Formula & Symmetry & Case & experiment & Theory & Remark & Result \\
\hline
gaseous CoEt(CO)3 & - & name: tricarbonyl(ethyl)cobalt & - & ωB97X-D3(BJ) & - & ZPE correction 2.473 eV \\
amorphous InGaZnO4 of low density (5.53 g/cm³) & - & Zn atom (bonded to 4 O; 2.37 Å from the defect) at an O vacancy holding one H (charge -1; as H on metal; the missing O was bonded to 1 Ga and 2 Zn; nearest metals Ga at 1.6 Å, Zn at 2.4 Å, Zn at 2.8 Å, Zn at 3.3 Å and Ga at 3.3 Å) & - & LAK on r2SCAN geometries & such values missed their lab check; a learned potential made the glass; metals trap two of the electrons, and in HSE06 such forms are almost never as stable as charge +1 & ⁶⁷Zn NQCC (C_Q) 33.8 MHz \\
Hf(OiPr)4 adsorbed on α-cristobalite SiO2(101) with 2.4 OSiMe3 and 2.4 OH per nm² & - & molecular adsorption, coverage 0.61 nm⁻² & - & r2SCAN+rVV10 & one of several forms of this termination & closest nonbonded contact between adsorbate Hf and surface H 3.08 Å; largest Hf-O bond length change upon adsorption 0.024 Å \\
ethylenediamine-mediated hydrolysis of the Si–O linkage in the SiO2 model compound SiF3-OSi(OH)3 under aqueous conditions & - & 3 additional explicit water molecules, 1 M etchant, associative pathway, not the lowest path found & - & LC-ωPBE-D3(BJ)/SMD//B3LYP-D4 & this method missed its lab check & effective activation Gibbs energy at 25 °C (maximum rise above the lowest preceding minimum, reactants included) 41.1 kJ/mol \\
dissociation of adsorbed CH3NCNCH2 into adsorbed CH3NCN and CH2 on the Si-terminated CoSi2(111) surface & - & - & - & rev-vdW-DF2 & this method missed its lab check & E_a from the adsorbed reactant 0.98 eV \\
interstitial H in amorphous In-Ga-Zn oxide (In:Ga:Zn = 4:2:3) & - & 168-atom sample no. 1 & - & DD-PBE0 + transition-state theory with r2SCAN prefactors & a learned potential made the glass; the activation energy is too high, to judge by measurements; the highest saddle's energy is only estimated & activation energy E_a for diffusion of the defect with charge +1 between 100 and 400 °C 1.58 eV; log D_0 (base 10, D_0 in cm²/s) from the Arrhenius relation D = D_0 exp(-E_a/kT), q = +1, 100 to 400 °C -0.1 \\
gas-phase reaction e + SiHFBr → SiHBr + F⁺ + 2e & - & - & - & ωB97M-V//ωB97X-D3(BJ) & not checked against measurements & thermodynamic threshold energy at 0 K 22.38 eV \\
tetragonal (P42/nmc) HfO2 with Al on 12.5% of the cation sites, Ce on 6.25% of the cation sites and compensating vacancies on 3.12% of the O sites & - & stress-free, one quasi-random Hf26Al4Ce2O62 cell & - & r²SCAN & the same calculation in r2SCAN+rVV10 missed its lab check; the tetragonal cell is distorted, and is tetragonal only on average & average clamped static dielectric constant 28.8; ε_min^S (static, smallest principal value) 20.1; second-largest principal static permittivity at constant strain 27.7; largest principal static relative permittivity ε^S 38.7 \\
the reaction cyclo[C(CH2CH3)CH2CH2CHCH]* → EtCpH* + H* on Ni-terminated δ-Ni2Si(100) (axes b < a < c) & - & EtCpH: 1-ethylcyclopentadiene & - & harmonic transition-state theory on optB88-vdW//rev-vdW-DF2 & the same calculation in rev-vdW-DF2 missed its lab check on barriers & log10(k_1/s⁻¹), forward step, T = 200 °C 10.3; log10(k_1/s⁻¹), forward step, T = 300 °C 10.7; log10(k_1/s⁻¹), forward step, T = 400 °C 11.0; log10(k_rev/s⁻¹) at 300 °C, per site at unit coverages 8.1 \\
Rh & Fm-3m & (301) surface, unreconstructed, vicinal to (100) & Rh (fcc, Fm-3m): work function 4.8 eV (photoelectric) & PBEsol & not checked against measurements & E_vac − E_F 4.8 eV \\
a 5-layer stack of MoS2 in AbA BcB CaC AcA CaC stacking & - & sites lettered from the bottom, anions in capitals & - & rev-vdW-DF2 & not checked against measurements & distance between neighboring atomic planes at the interface of layers 1 and 2 from the bottom 3.017 Å; distance between neighboring atomic planes at the interface of layers 2 and 3 from the bottom 3.016 Å; distance between neighboring atomic planes at the interface of layers 3 and 4 from the bottom 3.040 Å; distance between neighboring atomic planes at the interface of layers 4 and 5 from the bottom 3.041 Å \\
gas-phase dissociation BCl3(SMe2)⁻ (in loosely held pieces) → BCl3⁻ + Me2S & - & - & - & ωB97M-V//ωB97X-D3(BJ) & not checked against measurements & dissociation energy at 0 K 1.04 eV \\
isolated system of one neutral hydrogen atom and one neutral iron atom & - & lowest potential curve found, separated-atom asymptote set to zero & - & scalar-relativistic CCSD(T) & not checked against measurements & pair potential V(r) at r = 0.05 Å 5224.8 eV; pair potential V(r) at r = 0.07 Å 3309.9 eV; pair potential V(r) at r = 0.1 Å 1961.7 eV; pair potential V(r) at r = 0.125 Å 1385.6 eV; pair potential V(r) at r = 0.15 Å 1029.4 eV; pair potential V(r) at r = 0.2 Å 619.2 eV \\
the gas-phase dissociative electron attachment e⁻ + AlH2Me → AlH2 + CH3⁻ & - & - & - & ωB97M-V//ωB97X-D3(BJ) & not checked against measurements & thermodynamic threshold energy at 0 K 3.54 eV \\
wurtzite GaN & P6_3mc & chlorine-on-nitrogen substitution, defect charge of +2 & - & r2SCAN + T-matrix & not checked against measurements; the defect's scattering is probably a little low; a weak resonance can come from the cell's size & ν_res for phonon scattering 3.2 THz \\
free-standing wz-ZnO(0001) (bulk space group P6_3mc, thickness of 2 cation layers) & - & bare, faces named by its polarization as cut & - & r2SCAN+rVV10 & not checked against measurements; the film left that phase as it relaxed, and what it became depends on the search; the k-mesh can miss a band edge & ionization potential of the positively poled surface 5.29 eV; ionization potential (IP) of the negative polar face 5.31 eV; electron affinity E_vac − E_C on the side with positive bound polarization charge 3.45 eV; E_vac − E_CBM at the negative polar face 3.46 eV; calculated bandgap energy (counting any surface states) 1.8 eV \\